Relaxed structures from a DFT study of C on O's site next to Y on Al's site in Al2O3 (R-3c)

They can include metastable forms, forms that only their symmetry keeps from distorting, and reference structures, such as a clean host or a free molecule. Many lattices were held, and may come from another functional. Learned potentials proposed many of the starting structures, and made any amorphous part.

A supercell with the defect (31 Al, 1 C, 47 O and 1 Y atoms, charge +3, net moment 1 μB), relaxed in r2SCAN:
80
Lattice="4.7596 8.2438 0 9.5191 0 0 4.7596 -2.7479 -8.6642" pbc="T T T"
Al 14.135 -0.017 -8.596
Al 16.661 4.128 -8.461
Al 9.567 0.027 -8.437
Al 11.879 4.164 -8.369
O 10.456 -1.405 -7.626
O 12.601 -0.11 -7.609
O 7.916 -0.047 -7.621
O 10.253 1.509 -7.58
O 12.869 2.734 -7.593
O 8.088 2.793 -7.638
O 15.022 3.897 -7.596
O 10.224 4.033 -7.581
O 12.644 5.624 -7.561
O 17.388 5.603 -7.625
O 5.524 -1.101 -7.328
O 15.01 1.17 -7.322
Al 7.322 1.461 -6.813
Al 14.32 5.461 -6.774
Al 11.899 1.366 -6.743
Al 9.402 5.401 -6.656
C 5.574 0.053 -6.472
Al 11.852 -1.401 -6.271
Al 9.565 2.743 -6.265
Al 14.24 2.786 -6.196
Y 7.211 -1.335 -5.636
O 15.798 5.381 -5.468
O 3.933 -1.578 -5.374
O 9.201 -1.489 -5.398
O 11.225 0.119 -5.409
O 8.551 1.302 -5.431
O 13.309 1.431 -5.38
O 6.413 2.511 -5.423
O 11.152 2.599 -5.393
O 8.72 4.125 -5.408
O 13.528 4.262 -5.416
O 10.797 5.237 -5.389
Al 4.549 -0.028 -4.564
Al 7.128 4.088 -4.575
Al 9.63 0.023 -4.535
Al 11.887 4.052 -4.535
Al 11.881 1.397 -4.078
Al 9.472 5.415 -4.057
Al 14.361 5.495 -4.079
Al 7.158 1.49 -3.989
O 7.932 -0.075 -3.493
O 12.61 5.447 -3.366
O 10.284 6.987 -3.414
O 5.481 1.245 -3.31
O 5.697 4.101 -3.265
O 3.274 0.023 -3.225
O 10.222 1.245 -3.234
O 7.889 2.89 -3.215
O 12.608 2.87 -3.225
O 10.444 4.101 -3.192
O 7.858 5.374 -3.212
O 15.029 7.007 -3.173
Al 9.537 2.739 -2.436
Al 4.752 2.77 -2.411
Al 7.156 6.87 -2.378
Al 11.893 6.866 -2.419
Al 4.762 0.058 -1.953
Al 9.598 -0.014 -1.854
Al 11.88 4.096 -1.892
Al 7.129 4.15 -1.909
O 6.4 -0.131 -1.136
O 4.067 1.522 -1.104
O 8.752 1.464 -1.13
O 6.226 2.758 -1.102
O 4.04 4.049 -1.123
O 8.803 4.048 -1.065
O 6.433 5.644 -1.06
O 11.143 5.588 -1.081
O 8.595 6.944 -1.13
O 13.339 6.887 -1.134
O 1.651 -0.04 -0.965
O 10.949 2.722 -1.023
Al 7.097 1.352 -0.256
Al 4.77 5.521 -0.272
Al 9.448 5.616 -0.342
Al 2.5 1.415 -0.184

A supercell with the defect (31 Al, 1 C, 47 O and 1 Y atoms, charge +3, net moment 1 μB), relaxed in HSE06:
80
Lattice="4.7596 8.2438 0 9.5191 0 0 4.7596 -2.7479 -8.6642" pbc="T T T"
Al 14.133 -0.017 -8.597
Al 16.661 4.128 -8.462
Al 9.569 0.028 -8.436
Al 11.878 4.165 -8.367
O 10.456 -1.407 -7.626
O 12.599 -0.11 -7.609
O 7.917 -0.05 -7.622
O 10.254 1.51 -7.58
O 12.87 2.735 -7.593
O 8.088 2.793 -7.64
O 15.022 3.895 -7.598
O 10.223 4.034 -7.58
O 12.644 5.625 -7.561
O 17.387 5.602 -7.624
O 5.521 -1.088 -7.313
O 15.01 1.16 -7.31
Al 7.326 1.461 -6.814
Al 14.322 5.459 -6.776
Al 11.9 1.366 -6.744
Al 9.396 5.396 -6.649
C 5.578 0.05 -6.474
Al 11.849 -1.402 -6.268
Al 9.566 2.742 -6.264
Al 14.239 2.785 -6.192
Y 7.214 -1.339 -5.649
O 15.796 5.379 -5.468
O 3.929 -1.581 -5.372
O 9.2 -1.491 -5.397
O 11.224 0.119 -5.409
O 8.552 1.302 -5.434
O 13.307 1.431 -5.38
O 6.413 2.509 -5.423
O 11.151 2.599 -5.392
O 8.72 4.122 -5.407
O 13.527 4.262 -5.417
O 10.796 5.242 -5.387
Al 4.549 -0.029 -4.569
Al 7.128 4.087 -4.576
Al 9.628 0.023 -4.536
Al 11.887 4.052 -4.535
Al 11.881 1.397 -4.078
Al 9.472 5.416 -4.053
Al 14.361 5.495 -4.079
Al 7.155 1.488 -3.989
O 7.926 -0.078 -3.504
O 12.61 5.446 -3.367
O 10.281 6.988 -3.412
O 5.479 1.246 -3.31
O 5.697 4.101 -3.266
O 3.274 0.023 -3.227
O 10.221 1.243 -3.233
O 7.888 2.887 -3.216
O 12.607 2.871 -3.224
O 10.443 4.1 -3.191
O 7.858 5.372 -3.211
O 15.03 7.008 -3.172
Al 9.536 2.739 -2.439
Al 4.752 2.77 -2.412
Al 7.158 6.87 -2.381
Al 11.893 6.867 -2.424
Al 4.764 0.058 -1.956
Al 11.879 4.097 -1.89
Al 7.129 4.151 -1.908
Al 9.602 -0.015 -1.849
O 6.401 -0.132 -1.138
O 4.071 1.522 -1.106
O 8.752 1.464 -1.129
O 6.227 2.759 -1.101
O 4.04 4.048 -1.123
O 8.804 4.048 -1.064
O 6.433 5.646 -1.059
O 11.143 5.589 -1.082
O 8.594 6.946 -1.131
O 13.339 6.888 -1.137
O 1.653 -0.039 -0.963
O 10.948 2.721 -1.022
Al 7.096 1.351 -0.256
Al 4.77 5.521 -0.274
Al 9.447 5.619 -0.345
Al 2.507 1.416 -0.191

A supercell with the defect (31 Al, 1 C, 47 O and 1 Y atoms, charge +3, net moment 1 μB), relaxed in PBEsol:
80
Lattice="4.7596 8.2438 0 9.5191 0 0 4.7596 -2.7479 -8.6642" pbc="T T T"
Al 14.132 -0.017 -8.598
Al 16.662 4.129 -8.456
Al 9.565 0.026 -8.434
Al 11.881 4.162 -8.367
O 10.455 -1.407 -7.63
O 7.913 -0.055 -7.613
O 12.6 -0.112 -7.609
O 10.252 1.51 -7.579
O 12.871 2.734 -7.593
O 8.089 2.793 -7.633
O 15.022 3.896 -7.595
O 10.223 4.032 -7.583
O 12.631 5.63 -7.552
O 17.39 5.608 -7.626
O 5.529 -1.091 -7.315
O 14.998 1.171 -7.319
Al 7.319 1.455 -6.807
Al 14.313 5.462 -6.78
Al 11.9 1.367 -6.744
Al 9.408 5.406 -6.659
C 5.577 0.057 -6.471
Al 11.851 -1.402 -6.27
Al 9.563 2.743 -6.262
Al 14.243 2.789 -6.193
Y 7.209 -1.325 -5.629
O 15.794 5.379 -5.472
O 3.935 -1.579 -5.372
O 9.2 -1.485 -5.41
O 11.231 0.12 -5.409
O 8.554 1.304 -5.425
O 13.311 1.436 -5.379
O 6.414 2.51 -5.425
O 11.154 2.598 -5.393
O 8.724 4.129 -5.406
O 13.528 4.267 -5.417
O 10.804 5.243 -5.398
Al 4.56 -0.025 -4.571
Al 7.129 4.087 -4.576
Al 9.632 0.024 -4.539
Al 11.89 4.055 -4.539
Al 11.884 1.397 -4.073
Al 9.472 5.417 -4.057
Al 14.361 5.494 -4.082
Al 7.159 1.483 -3.991
O 7.938 -0.082 -3.494
O 12.611 5.445 -3.367
O 10.288 6.988 -3.414
O 5.481 1.244 -3.311
O 5.697 4.099 -3.267
O 3.278 0.023 -3.224
O 10.224 1.244 -3.232
O 7.888 2.892 -3.217
O 12.609 2.871 -3.222
O 10.449 4.105 -3.195
O 7.855 5.375 -3.213
O 15.026 7.006 -3.179
Al 9.538 2.742 -2.441
Al 4.754 2.767 -2.413
Al 7.154 6.873 -2.38
Al 11.892 6.861 -2.418
Al 4.763 0.055 -1.953
Al 9.592 -0.016 -1.858
Al 11.883 4.096 -1.89
Al 7.128 4.151 -1.909
O 6.401 -0.135 -1.136
O 4.067 1.522 -1.102
O 8.748 1.464 -1.135
O 6.225 2.757 -1.104
O 4.042 4.046 -1.12
O 8.804 4.048 -1.072
O 6.434 5.645 -1.059
O 11.145 5.587 -1.079
O 8.592 6.947 -1.124
O 13.337 6.883 -1.134
O 1.649 -0.042 -0.967
O 10.947 2.722 -1.021
Al 7.095 1.351 -0.26
Al 4.772 5.52 -0.272
Al 9.449 5.612 -0.342
Al 2.496 1.414 -0.182

A supercell with the defect (31 Al, 1 C, 47 O and 1 Y atoms, charge +3, net moment 1 μB), relaxed in RPBE:
80
Lattice="4.7596 8.2438 0 9.5191 0 0 4.7596 -2.7479 -8.6642" pbc="T T T"
Al 14.133 -0.019 -8.6
Al 16.661 4.129 -8.454
Al 9.564 0.026 -8.434
Al 11.88 4.163 -8.367
O 10.451 -1.408 -7.631
O 7.916 -0.052 -7.611
O 12.6 -0.108 -7.611
O 10.254 1.506 -7.579
O 12.866 2.735 -7.593
O 8.084 2.792 -7.632
O 15.023 3.9 -7.594
O 10.224 4.035 -7.586
O 12.632 5.626 -7.552
O 17.393 5.605 -7.627
O 5.531 -1.101 -7.327
O 15.003 1.178 -7.332
Al 7.318 1.454 -6.807
Al 14.309 5.463 -6.782
Al 11.9 1.368 -6.745
Al 9.411 5.407 -6.663
C 5.577 0.06 -6.473
Al 11.851 -1.403 -6.272
Al 9.562 2.743 -6.263
Al 14.244 2.792 -6.194
Y 7.203 -1.317 -5.609
O 15.797 5.38 -5.472
O 3.935 -1.575 -5.373
O 9.198 -1.481 -5.411
O 11.231 0.116 -5.409
O 8.555 1.301 -5.423
O 13.315 1.438 -5.379
O 6.412 2.512 -5.424
O 11.151 2.6 -5.393
O 8.723 4.126 -5.407
O 13.526 4.264 -5.416
O 10.809 5.24 -5.403
Al 4.559 -0.022 -4.573
Al 7.128 4.087 -4.577
Al 9.635 0.026 -4.538
Al 11.891 4.053 -4.538
Al 11.884 1.397 -4.073
Al 9.472 5.416 -4.059
Al 14.362 5.495 -4.082
Al 7.161 1.484 -3.988
O 7.941 -0.076 -3.479
O 12.615 5.448 -3.363
O 10.294 6.986 -3.419
O 5.483 1.245 -3.313
O 5.694 4.099 -3.267
O 3.275 0.023 -3.224
O 10.228 1.248 -3.233
O 7.892 2.89 -3.217
O 12.612 2.868 -3.222
O 10.446 4.106 -3.194
O 7.858 5.38 -3.214
O 15.03 7.002 -3.179
Al 9.539 2.742 -2.441
Al 4.755 2.767 -2.413
Al 7.155 6.874 -2.378
Al 11.893 6.86 -2.411
Al 4.762 0.057 -1.952
Al 9.589 -0.017 -1.86
Al 11.884 4.095 -1.889
Al 7.129 4.152 -1.91
O 6.398 -0.132 -1.136
O 4.063 1.519 -1.102
O 8.745 1.46 -1.136
O 6.229 2.756 -1.106
O 4.04 4.05 -1.12
O 8.802 4.051 -1.07
O 6.433 5.641 -1.059
O 11.142 5.582 -1.076
O 8.598 6.946 -1.125
O 13.34 6.882 -1.133
O 1.645 -0.038 -0.968
O 10.951 2.721 -1.022
Al 7.094 1.351 -0.261
Al 4.772 5.52 -0.272
Al 9.449 5.611 -0.338
Al 2.493 1.413 -0.176
